| formula | space group | method | CBM effective mass [m₀] |
|---|---|---|---|
| trigonal Ga5 La3 O14 Pd1 | P321 | r2SCAN meta-GGA | 6.00 |